Relaxed structures from a DFT study of C on Si's site at the Si core of the Frank partial of vacancy type in SiC (P63mc)

They can include metastable forms and reference structures, such as a clean host or a free molecule. Learned potentials proposed many of the starting structures, and made any amorphous part.

The defect in the dipole's cell (C361Si359), relaxed in r2SCAN:
720
Lattice="15.9459 -19.0004 0.0069 16.0182 19.0004 0.1043 0 0 12.3107" pbc="T T T"
Si 21.265 -10.882 0.048
C 15.937 -9.072 0.035
Si 14.179 -8.366 0.028
Si 10.663 -5.573 0.023
C 21.254 -8.993 0.056
Si 19.475 -8.43 0.053
Si 24.799 -8.038 0.068
C 14.199 -6.488 0.055
C 19.484 -6.542 0.075
Si 15.985 -5.928 0.072
Si 21.238 -5.86 0.078
C 16.035 -4.057 0.108
C 21.258 -3.994 0.099
C 10.713 -3.709 0.071
Si 17.798 -3.433 0.112
Si 12.553 -3.337 0.107
C 8.99 2.863 0.124
C 10.689 5.604 0.12
Si 7.117 5.747 0.071
C 21.277 5.822 0.126
C 16.009 5.931 0.127
Si 12.458 6.375 0.123
Si 17.769 6.572 0.12
C 7.127 7.655 0.069
C 12.468 8.253 0.101
C 17.768 8.464 0.096
Si 10.66 8.682 0.091
Si 15.991 9.078 0.096
C 10.663 10.564 0.07
C 17.876 -1.561 0.151
C 12.696 -1.511 0.189
Si 10.985 -0.871 0.239
Si 16.136 -0.933 0.162
Si 21.381 -0.863 0.193
C 16.125 0.931 0.192
Si 14.391 1.551 0.208
Si 19.556 1.561 0.25
C 14.293 3.41 0.166
C 19.482 3.425 0.163
Si 10.735 3.745 0.158
Si 21.247 3.95 0.168
Si 16.031 4.058 0.156
C 11.048 0.918 0.297
Si 9.227 1.023 0.402
C 21.337 1 0.468
Si 6.356 0.231 1.228
C 4.493 -0.357 1.349
C 8.001 -3.318 1.411
C 2.629 -2.902 1.449
Si 4.458 -2.306 1.422
Si 0.787 0.324 1.43
C 25.207 0.482 1.373
C 16.78 -16.753 1.474
C 18.616 -14.199 1.524
C 13.227 -14.041 1.506
Si 15.027 -13.489 1.518
C 15.039 -11.57 1.547
C 9.717 -11.12 1.523
Si 13.282 -10.826 1.541
C 7.944 -8.394 1.506
Si 11.514 -8.151 1.544
C 6.167 -5.677 1.481
Si 7.972 -5.226 1.467
Si 24.227 -1.097 1.545
C 30.89 -0.307 1.543
Si 27.161 0.536 1.495
C 6.349 2.286 1.484
Si 2.663 2.878 1.474
Si 20.405 -13.517 1.552
C 20.401 -11.586 1.578
Si 18.608 -10.994 1.566
C 18.6 -9.093 1.585
C 13.266 -8.933 1.56
C 23.925 -8.745 1.605
Si 16.832 -8.454 1.581
Si 22.12 -8.301 1.6
C 16.848 -6.565 1.608
C 22.12 -6.432 1.614
C 11.522 -6.268 1.561
Si 18.613 -5.931 1.617
Si 13.342 -5.832 1.596
Si 23.867 -5.703 1.605
C 18.651 -4.058 1.644
C 13.402 -3.983 1.642
C 23.847 -3.88 1.603
Si 20.401 -3.396 1.642
Si 9.82 -3.012 1.614
Si 25.502 -2.969 1.596
C 29.11 -2.933 1.572
C 27.355 2.516 1.57
Si 29.18 3.023 1.582
Si 8.039 3.307 1.637
Si 23.842 3.733 1.582
C 8.029 5.218 1.623
C 23.902 5.596 1.597
Si 25.732 5.974 1.607
Si 20.413 6.499 1.649
C 9.797 7.981 1.633
Si 7.982 8.376 1.61
C 15.123 8.423 1.639
C 20.417 8.384 1.627
Si 23.989 8.714 1.614
Si 13.329 8.941 1.636
Si 18.656 9.075 1.63
C 13.32 10.841 1.613
C 18.643 10.974 1.611
Si 11.511 11.299 1.606
Si 22.203 11.412 1.607
Si 16.859 11.632 1.609
C 11.498 13.214 1.593
C 16.843 13.555 1.588
Si 13.218 14.088 1.586
Si 18.64 14.173 1.581
Si 14.972 16.754 1.56
Si 15.186 -3.416 1.652
C 15.282 -1.552 1.7
C 20.492 -1.537 1.682
Si 13.554 -0.915 1.727
Si 18.732 -0.932 1.693
C 18.678 0.928 1.744
Si 16.951 1.565 1.73
C 22.065 3.162 1.718
C 11.68 3.321 1.71
C 16.891 3.441 1.698
Si 13.411 3.99 1.7
Si 18.634 4.062 1.694
C 13.372 5.841 1.667
C 18.637 5.935 1.662
Si 9.777 6.097 1.651
Si 15.125 6.537 1.662
C 9.954 -1.18 1.808
C 13.573 0.927 1.76
Si 11.832 1.506 1.812
C 21.996 1.593 1.848
C 8.768 -0.069 2.05
C 7.285 -0.559 2.615
Si 7.183 -2.511 2.905
Si 3.566 0.306 2.922
Si 24.43 1.259 2.885
C 14.037 -16.693 3.01
Si 15.871 -16.098 3.019
Si 12.371 -13.307 3.048
Si 8.847 -7.853 3.044
C 8.835 -5.953 3.023
Si 5.314 -4.949 3.012
C 5.347 -3.004 2.972
C 1.718 -0.325 2.959
C 28.056 -0.271 3.047
C 3.585 2.238 3.004
Si 5.404 2.909 3.031
C 15.911 -14.172 3.052
Si 17.711 -13.555 3.067
C 17.716 -11.635 3.098
C 12.376 -11.391 3.074
Si 15.941 -10.968 3.091
Si 21.265 -10.882 3.126
Si 10.63 -10.579 3.063
C 15.937 -9.072 3.113
C 21.254 -8.992 3.133
C 10.599 -8.685 3.074
Si 14.18 -8.366 3.105
Si 19.475 -8.43 3.13
Si 24.799 -8.038 3.145
C 14.199 -6.488 3.132
C 24.801 -6.166 3.142
Si 15.985 -5.927 3.149
Si 10.663 -5.573 3.099
Si 26.523 -5.267 3.138
C 10.712 -3.709 3.149
Si 22.993 -3.301 3.139
C 26.496 -3.338 3.132
Si 28.159 -2.334 3.106
C 23.168 -1.396 3.112
Si 29.958 0.355 3.078
C 24.667 3.069 3.105
Si 26.526 3.303 3.117
C 5.382 4.873 3.084
C 26.587 5.229 3.143
Si 7.117 5.747 3.148
Si 23.068 6.314 3.144
C 7.127 7.655 3.147
C 10.663 10.564 3.147
C 21.305 10.842 3.148
Si 14.175 11.552 3.147
Si 19.54 11.584 3.146
C 14.149 13.494 3.128
C 19.53 13.505 3.124
Si 15.93 14.187 3.123
C 15.904 16.117 3.101
Si 17.728 16.75 3.089
C 19.485 -6.54 3.152
Si 21.239 -5.857 3.155
C 16.036 -4.057 3.185
C 21.259 -3.989 3.171
Si 17.799 -3.432 3.189
Si 12.553 -3.336 3.185
C 17.879 -1.56 3.228
Si 16.138 -0.933 3.241
Si 21.382 -0.854 3.183
C 21.333 1.005 3.164
C 8.99 2.863 3.202
C 14.294 3.41 3.245
C 19.48 3.427 3.233
Si 10.735 3.745 3.236
Si 21.245 3.956 3.221
Si 16.031 4.058 3.235
C 10.689 5.604 3.199
C 21.277 5.825 3.178
C 16.009 5.931 3.206
Si 12.458 6.375 3.202
Si 17.769 6.572 3.198
C 23.074 8.192 3.151
C 12.468 8.253 3.179
C 17.768 8.464 3.174
Si 10.66 8.682 3.169
Si 21.321 8.95 3.16
Si 15.992 9.078 3.173
C 15.975 10.981 3.152
C 12.696 -1.511 3.268
Si 10.985 -0.871 3.318
C 16.13 0.932 3.274
Si 14.393 1.551 3.29
Si 19.55 1.562 3.259
C 11.047 0.918 3.377
Si 9.227 1.023 3.48
Si 6.356 0.231 4.305
C 4.493 -0.357 4.427
C 25.285 0.449 4.444
Si 7.972 -5.226 4.544
C 8.001 -3.318 4.489
C 2.629 -2.902 4.527
Si 4.458 -2.306 4.5
Si 0.788 0.324 4.507
C 16.781 -16.752 4.552
C 18.616 -14.199 4.602
C 13.229 -14.039 4.583
Si 15.028 -13.488 4.595
Si 20.405 -13.516 4.63
C 15.04 -11.569 4.624
C 9.729 -11.104 4.602
Si 18.608 -10.993 4.643
Si 13.282 -10.825 4.617
C 13.266 -8.932 4.636
C 7.945 -8.391 4.583
Si 11.514 -8.151 4.619
C 11.522 -6.268 4.638
C 6.167 -5.676 4.559
C 29.111 -2.933 4.649
Si 24.239 -1.102 4.625
C 30.892 -0.306 4.62
Si 27.197 0.524 4.57
C 6.349 2.286 4.562
C 27.362 2.515 4.647
Si 2.663 2.879 4.551
Si 14.973 16.755 4.637
C 20.401 -11.585 4.656
C 18.6 -9.092 4.662
C 23.925 -8.744 4.682
Si 16.832 -8.453 4.659
Si 22.119 -8.3 4.677
C 16.85 -6.562 4.685
C 22.119 -6.43 4.691
Si 18.616 -5.926 4.694
Si 13.342 -5.832 4.673
Si 23.867 -5.705 4.681
C 13.403 -3.983 4.719
C 18.658 -4.049 4.72
C 23.846 -3.883 4.677
Si 15.188 -3.416 4.73
Si 20.409 -3.375 4.709
Si 9.82 -3.012 4.691
Si 25.502 -2.977 4.673
C 20.517 -1.498 4.734
Si 29.184 3.025 4.658
Si 8.039 3.307 4.715
Si 23.866 3.801 4.662
C 8.029 5.218 4.7
C 23.93 5.645 4.674
C 13.372 5.841 4.745
C 18.641 5.931 4.739
Si 25.749 5.998 4.686
Si 9.777 6.097 4.729
Si 15.126 6.537 4.741
Si 20.417 6.496 4.721
C 9.797 7.982 4.711
Si 7.982 8.376 4.688
C 15.124 8.423 4.717
C 20.42 8.382 4.701
Si 23.992 8.718 4.69
Si 13.329 8.941 4.714
Si 18.657 9.074 4.707
C 13.32 10.841 4.69
C 18.643 10.974 4.689
Si 11.511 11.299 4.684
Si 22.203 11.413 4.684
Si 16.86 11.632 4.686
C 11.497 13.215 4.671
C 16.843 13.555 4.666
Si 13.219 14.088 4.663
Si 18.64 14.173 4.659
C 15.284 -1.552 4.778
Si 13.556 -0.915 4.805
Si 18.747 -0.925 4.763
C 13.574 0.926 4.839
C 18.729 0.937 4.811
Si 16.977 1.566 4.804
C 11.681 3.32 4.788
C 16.897 3.44 4.776
C 22.086 3.368 4.772
Si 13.412 3.99 4.779
Si 18.64 4.057 4.77
C 9.954 -1.181 4.886
Si 11.833 1.506 4.89
Si 22.184 1.524 4.866
C 8.768 -0.069 5.128
C 7.285 -0.559 5.692
Si 24.5 1.269 5.913
C 5.347 -3.004 6.05
Si 7.183 -2.511 5.982
C 1.718 -0.324 6.037
Si 3.566 0.306 6
C 14.039 -16.692 6.088
Si 15.872 -16.097 6.096
C 15.912 -14.171 6.129
Si 17.712 -13.554 6.144
Si 12.379 -13.3 6.127
Si 10.636 -10.571 6.143
Si 8.847 -7.851 6.122
C 8.835 -5.951 6.101
Si 5.314 -4.949 6.09
C 28.068 -0.272 6.129
C 3.585 2.238 6.082
Si 5.404 2.909 6.109
C 17.717 -11.634 6.175
C 12.382 -11.386 6.153
Si 15.942 -10.967 6.168
Si 21.264 -10.881 6.203
C 15.937 -9.071 6.19
C 21.253 -8.991 6.211
C 10.601 -8.679 6.153
Si 14.18 -8.366 6.182
Si 19.475 -8.428 6.208
Si 24.799 -8.038 6.222
C 14.2 -6.487 6.209
C 19.484 -6.539 6.23
C 24.801 -6.165 6.219
Si 15.987 -5.926 6.227
Si 21.237 -5.852 6.23
Si 10.664 -5.573 6.177
Si 26.523 -5.267 6.217
C 21.255 -3.981 6.247
C 10.713 -3.709 6.227
Si 22.997 -3.309 6.217
C 26.497 -3.337 6.211
Si 28.162 -2.334 6.185
C 23.167 -1.415 6.193
Si 29.963 0.355 6.159
C 24.689 3.089 6.177
Si 26.542 3.32 6.195
C 5.382 4.873 6.162
C 26.597 5.243 6.219
Si 7.117 5.748 6.226
Si 23.073 6.329 6.224
C 7.127 7.656 6.224
C 23.077 8.202 6.229
Si 10.66 8.682 6.247
Si 21.321 8.952 6.238
C 10.663 10.564 6.225
C 21.304 10.844 6.225
C 15.975 10.981 6.23
Si 14.176 11.552 6.225
Si 19.539 11.585 6.224
C 14.149 13.494 6.206
C 19.53 13.506 6.202
Si 15.93 14.188 6.201
C 15.904 16.117 6.179
Si 17.728 16.751 6.167
C 16.039 -4.055 6.262
Si 17.804 -3.429 6.265
Si 12.554 -3.336 6.263
C 17.89 -1.555 6.302
C 12.697 -1.511 6.346
Si 16.146 -0.932 6.316
Si 21.375 -0.899 6.296
C 16.144 0.933 6.346
C 8.991 2.863 6.28
C 14.298 3.41 6.322
C 19.494 3.426 6.314
Si 10.736 3.745 6.314
Si 21.249 3.989 6.307
Si 16.035 4.057 6.312
C 10.689 5.604 6.276
C 21.276 5.849 6.267
C 16.012 5.93 6.283
Si 12.458 6.375 6.279
Si 17.772 6.571 6.275
C 12.468 8.253 6.257
C 17.77 8.463 6.251
Si 15.993 9.078 6.251
Si 10.986 -0.871 6.395
C 21.306 0.93 6.415
Si 14.402 1.551 6.364
Si 19.561 1.558 6.366
C 11.048 0.917 6.454
Si 9.227 1.023 6.558
Si 6.356 0.231 7.383
C 4.493 -0.357 7.505
C 25.265 0.462 7.512
C 16.781 -16.752 7.63
C 6.166 -5.676 7.637
Si 7.972 -5.226 7.622
C 8.001 -3.319 7.566
C 2.629 -2.902 7.604
Si 4.458 -2.306 7.578
Si 0.789 0.324 7.586
Si 27.19 0.53 7.643
C 6.349 2.286 7.639
Si 2.663 2.879 7.629
C 18.616 -14.199 7.68
C 13.232 -14.037 7.661
Si 15.03 -13.487 7.673
Si 20.405 -13.516 7.707
C 15.041 -11.568 7.702
C 20.401 -11.585 7.733
C 9.73 -11.1 7.679
Si 18.608 -10.993 7.721
Si 13.285 -10.822 7.696
C 18.6 -9.092 7.74
C 13.267 -8.93 7.714
Si 16.832 -8.453 7.736
C 7.946 -8.388 7.662
Si 11.515 -8.148 7.699
C 11.523 -6.266 7.716
C 29.111 -2.934 7.728
Si 24.236 -1.102 7.702
C 30.893 -0.306 7.7
C 27.365 2.52 7.724
Si 29.187 3.027 7.736
Si 23.875 3.8 7.741
C 23.932 5.646 7.75
C 11.497 13.214 7.749
C 16.842 13.556 7.743
Si 13.219 14.088 7.742
Si 18.64 14.173 7.737
Si 14.973 16.755 7.716
C 23.924 -8.743 7.76
Si 22.118 -8.298 7.755
C 16.848 -6.563 7.763
C 22.117 -6.426 7.768
Si 18.614 -5.929 7.772
Si 13.343 -5.831 7.751
Si 23.867 -5.706 7.76
C 18.654 -4.054 7.8
C 13.404 -3.982 7.797
C 23.847 -3.886 7.757
Si 15.19 -3.415 7.807
Si 20.404 -3.39 7.799
Si 9.82 -3.012 7.769
Si 25.502 -2.975 7.752
C 20.506 -1.527 7.838
Si 18.746 -0.929 7.849
Si 8.039 3.307 7.792
Si 18.644 4.056 7.85
C 8.029 5.218 7.778
C 13.373 5.841 7.822
C 18.642 5.932 7.818
Si 25.753 6.003 7.763
Si 9.777 6.097 7.806
Si 15.127 6.536 7.818
Si 20.415 6.508 7.804
C 9.796 7.982 7.788
Si 7.981 8.377 7.765
C 15.124 8.423 7.794
C 20.418 8.39 7.782
Si 23.994 8.722 7.769
Si 13.33 8.941 7.791
Si 18.656 9.077 7.786
C 13.32 10.841 7.768
C 18.643 10.975 7.767
Si 11.511 11.299 7.762
Si 22.203 11.412 7.763
Si 16.859 11.633 7.764
C 15.289 -1.551 7.854
Si 13.559 -0.915 7.881
C 13.58 0.927 7.914
C 18.719 0.935 7.904
Si 16.975 1.565 7.887
C 11.683 3.32 7.865
C 16.9 3.44 7.854
C 22.091 3.362 7.852
Si 13.413 3.989 7.856
C 9.954 -1.181 7.963
Si 11.837 1.506 7.967
Si 22.18 1.519 8.038
C 8.768 -0.07 8.205
C 7.284 -0.559 8.77
Si 24.481 1.277 8.997
C 5.347 -3.004 9.128
Si 7.183 -2.511 9.06
C 1.717 -0.324 9.116
Si 3.566 0.306 9.078
C 14.038 -16.691 9.166
Si 15.871 -16.097 9.174
C 15.912 -14.171 9.207
Si 17.711 -13.554 9.222
Si 12.381 -13.297 9.205
C 12.383 -11.384 9.231
Si 15.942 -10.967 9.247
Si 10.637 -10.57 9.221
C 10.601 -8.679 9.231
Si 8.847 -7.852 9.201
C 8.835 -5.951 9.18
Si 5.314 -4.949 9.168
C 28.057 -0.27 9.206
Si 29.958 0.356 9.236
C 3.585 2.238 9.16
Si 5.404 2.909 9.187
C 5.382 4.873 9.239
Si 17.728 16.75 9.245
C 17.717 -11.634 9.253
Si 21.264 -10.881 9.281
C 15.937 -9.071 9.268
C 21.253 -8.992 9.288
Si 14.18 -8.365 9.261
Si 19.475 -8.429 9.286
Si 24.799 -8.038 9.3
C 14.2 -6.487 9.288
C 19.484 -6.54 9.308
C 24.801 -6.167 9.298
Si 15.986 -5.926 9.305
Si 21.236 -5.854 9.312
Si 10.664 -5.573 9.255
Si 26.523 -5.268 9.295
C 16.038 -4.055 9.341
C 21.255 -3.984 9.334
C 10.713 -3.709 9.304
Si 17.803 -3.43 9.346
Si 12.554 -3.336 9.339
Si 22.995 -3.31 9.296
C 26.495 -3.337 9.289
Si 28.159 -2.333 9.262
C 23.163 -1.416 9.272
C 24.697 3.094 9.257
Si 26.543 3.325 9.274
C 26.601 5.247 9.297
Si 7.117 5.747 9.304
C 21.277 5.85 9.347
Si 23.074 6.328 9.301
C 7.127 7.656 9.302
C 23.077 8.202 9.306
C 12.468 8.253 9.334
C 17.77 8.463 9.329
Si 10.66 8.682 9.324
Si 21.322 8.952 9.318
Si 15.993 9.078 9.329
C 10.663 10.564 9.303
C 21.304 10.843 9.305
C 15.975 10.981 9.307
Si 14.175 11.552 9.303
Si 19.539 11.585 9.302
C 14.149 13.494 9.284
C 19.53 13.506 9.28
Si 15.93 14.188 9.279
C 15.904 16.117 9.258
C 17.888 -1.557 9.386
C 12.697 -1.511 9.421
Si 16.144 -0.932 9.396
Si 21.37 -0.902 9.394
C 16.143 0.933 9.429
Si 14.401 1.55 9.444
C 8.991 2.863 9.357
C 14.297 3.41 9.399
C 19.494 3.425 9.395
Si 10.735 3.745 9.391
Si 21.25 3.99 9.388
Si 16.035 4.057 9.39
C 10.689 5.604 9.353
C 16.012 5.93 9.361
Si 12.458 6.375 9.356
Si 17.772 6.571 9.353
Si 10.985 -0.871 9.472
C 11.048 0.917 9.529
Si 19.554 1.556 9.463
C 21.291 0.925 9.563
Si 9.227 1.023 9.634
Si 6.356 0.231 10.461
C 8.001 -3.318 10.644
C 4.493 -0.357 10.583
C 25.251 0.464 10.594
C 16.78 -16.752 10.708
C 13.23 -14.038 10.739
C 7.945 -8.391 10.741
C 6.167 -5.676 10.715
Si 7.972 -5.226 10.7
C 2.629 -2.902 10.682
Si 4.458 -2.306 10.656
Si 0.786 0.324 10.664
Si 27.177 0.532 10.722
C 6.349 2.286 10.717
Si 2.663 2.878 10.707
C 18.616 -14.199 10.758
Si 15.029 -13.487 10.751
Si 20.405 -13.516 10.785
C 15.041 -11.569 10.78
C 20.401 -11.585 10.811
C 9.73 -11.102 10.755
Si 18.608 -10.993 10.799
Si 13.284 -10.823 10.775
C 18.6 -9.093 10.818
C 13.266 -8.931 10.793
C 23.925 -8.745 10.838
Si 16.832 -8.453 10.814
Si 22.119 -8.301 10.832
Si 11.514 -8.15 10.778
C 16.849 -6.563 10.841
C 22.119 -6.432 10.846
C 11.522 -6.268 10.795
Si 13.342 -5.832 10.829
Si 23.867 -5.706 10.838
C 23.845 -3.886 10.836
Si 9.82 -3.012 10.847
Si 25.5 -2.975 10.831
C 29.11 -2.932 10.806
Si 24.232 -1.102 10.78
C 30.887 -0.306 10.779
C 27.362 2.52 10.802
Si 29.184 3.026 10.814
Si 23.877 3.799 10.818
C 23.932 5.644 10.828
Si 25.752 6.001 10.84
Si 7.982 8.376 10.843
Si 23.993 8.718 10.848
C 13.32 10.841 10.846
C 18.643 10.974 10.845
Si 11.511 11.299 10.839
Si 22.203 11.412 10.841
Si 16.86 11.632 10.842
C 11.497 13.214 10.827
C 16.843 13.555 10.821
Si 13.218 14.088 10.819
Si 18.64 14.173 10.814
Si 14.971 16.755 10.794
Si 18.615 -5.929 10.851
C 18.655 -4.053 10.879
C 13.402 -3.983 10.874
Si 15.187 -3.416 10.885
Si 20.406 -3.383 10.887
C 15.284 -1.552 10.931
C 20.509 -1.51 10.941
Si 18.743 -0.928 10.934
Si 8.039 3.307 10.869
C 11.681 3.321 10.942
C 16.897 3.44 10.933
C 22.093 3.365 10.931
Si 13.411 3.99 10.933
Si 18.641 4.056 10.928
C 8.029 5.218 10.855
C 13.372 5.841 10.9
C 18.64 5.931 10.897
Si 9.777 6.097 10.884
Si 15.125 6.537 10.895
Si 20.417 6.495 10.888
C 9.797 7.981 10.866
C 15.123 8.423 10.872
C 20.419 8.381 10.863
Si 13.329 8.941 10.869
Si 18.657 9.074 10.864
C 9.954 -1.181 11.04
Si 13.555 -0.915 10.958
C 13.573 0.926 10.99
C 18.72 0.934 10.998
Si 11.832 1.506 11.043
Si 16.973 1.565 10.973
Si 22.178 1.529 11.176
C 8.768 -0.069 11.283
C 7.285 -0.559 11.848
Si 7.183 -2.511 12.138
Si 24.454 1.275 12.08
C 14.035 -16.692 12.244
Si 5.315 -4.949 12.245
C 5.348 -3.004 12.205
C 1.717 -0.325 12.192
Si 3.566 0.306 12.155
C 3.585 2.238 12.237
Si 15.87 -16.098 12.252
C 15.91 -14.172 12.285
Si 17.711 -13.555 12.3
Si 12.376 -13.3 12.284
C 17.716 -11.635 12.331
C 12.38 -11.387 12.309
Si 15.942 -10.968 12.325
Si 10.631 -10.578 12.301
C 10.599 -8.684 12.311
Si 8.847 -7.853 12.279
C 8.835 -5.953 12.257
Si 28.155 -2.333 12.34
C 28.041 -0.27 12.287
Si 29.952 0.356 12.316
Si 5.404 2.909 12.264
C 24.693 3.085 12.332
C 5.382 4.873 12.317
C 15.904 16.117 12.335
Si 17.728 16.75 12.323
C 24.801 -6.166 12.377
Si 26.523 -5.268 12.372
Si 22.992 -3.307 12.373
C 26.495 -3.339 12.366
C 23.159 -1.413 12.352
Si 26.535 3.32 12.35
C 26.595 5.24 12.375
Si 23.069 6.312 12.381
C 23.074 8.191 12.385
Si 21.322 8.95 12.396
C 21.305 10.842 12.382
C 15.975 10.981 12.385
Si 14.175 11.552 12.38
Si 19.54 11.584 12.38
C 14.149 13.494 12.361
C 19.53 13.505 12.358
Si 15.93 14.187 12.356
